tetragonal Cu4Ni (I4/m), keeping the PdCu4 lattice by MS-B86bl -> DOS within ~0.2 eV of EF 0.464 states/eV per atom
tetragonal Al3Ni2Mo (P4/mmm) by HSE03+SOC -> DOS within ~0.2 eV of EF 0.295 states/eV per atom
tetragonal LiRh2Zr (P4/mmm), +2.4% shear deformation between [110] and [001] by hybrid DFT (HSE06) -> DOS within ~0.2 eV of EF 0.352 states/eV per atom, average electron speed at the Fermi level 6.491 10⁵ m/s, energy relative to the unstrained structure 1.685 meV per atom, shear stress component 1.553 GPa
Y2Ni2Te (P-6m2) by hybrid DFT (HSE06) -> DOS within ~0.2 eV of EF 0.773 states/eV per atom
tetragonal AuCo2Hf (P4/mmm) by rVV10 -> DOS within ~0.2 eV of EF 0.538 states/eV per atom, average electron speed at the Fermi level 2.470 10⁵ m/s, spin polarization around the Fermi energy -87.05 %, maximum site-projected spin moment 0.598 μB
body-centered tetragonal In by rSCAN -> DOS within ~0.2 eV of EF 0.446 states/eV per atom, average electron speed at the Fermi level 15.43 10⁵ m/s
trigonal Sn2Si3C4Ge (P3m1), +1% [11-20] uniaxial strain by DFT (r2SCAN) -> DOS within ~0.2 eV of EF 0.088 states/eV per atom, energy relative to the unstrained structure 1.102 meV per atom, uniaxial stress (tension positive) 2.296 GPa
tetragonal SnCuPd2 (I4/mmm), under biaxial strain of -1.5% in the (010) plane by DFT (PBEsol) -> DOS within ~0.2 eV of EF 0.399 states/eV per atom, average electron speed at the Fermi level 7.552 10⁵ m/s, energy relative to the unstrained structure 3.641 meV per atom, mean biaxial stress (tension positive) -2.249 GPa
monoclinic ZrHfSe2Te2 (Pm) by optB88-vdW -> DOS within ~0.2 eV of EF 0.174 states/eV per atom
GaIn3As4 (P2/m), at 3 GPa by DFT (r2SCAN) -> DOS within ~0.2 eV of EF 0.340 states/eV per atom
tetragonal Cd3Pt (P4/mmm) by DFT (PBEsol) -> DOS within ~0.2 eV of EF 0.325 states/eV per atom, Voigt–Reuss–Hill shear modulus 19.19 GPa, Young's modulus (Voigt–Reuss–Hill average) 53.83 GPa, single-crystal elastic constant C11 127.6 GPa, single-crystal elastic constant C12 68.42 GPa, single-crystal elastic constant C13 82.65 GPa
tetragonal RuNb5 (P4/mmm) by DFT (PBEsol) -> DOS within ~0.2 eV of EF 0.780 states/eV per atom, Voigt–Reuss–Hill shear modulus 56.77 GPa, Young's modulus (Voigt–Reuss–Hill average) 156.1 GPa, single-crystal elastic constant C11 299.3 GPa, single-crystal elastic constant C12 186.5 GPa, single-crystal elastic constant C13 142.7 GPa
AgBTe2 (C2/m) by TM -> DOS within ~0.2 eV of EF 0.296 states/eV per atom
cubic AlAu2Y (Fm-3m), keeping the YAu2In lattice by SCAN -> DOS within ~0.2 eV of EF 0.419 states/eV per atom, average electron speed at the Fermi level 8.561 10⁵ m/s
trigonal Ni2SrSb2 (P-3m1) by MS-B86bl -> DOS within ~0.2 eV of EF 0.583 states/eV per atom
orthorhombic NbW2Ta3 (Cmm2) by DFT (PBEsol) -> DOS within ~0.2 eV of EF 0.922 states/eV per atom, Voigt–Reuss–Hill shear modulus 81.20 GPa, Young's modulus (Voigt–Reuss–Hill average) 218.2 GPa, direction-averaged Drude plasma frequency 7.272 eV, bulk resistivity × MFP, directional mean 6.069 10⁻¹⁶ Ω m², Poisson's ratio from the Hill-averaged bulk and shear moduli 0.344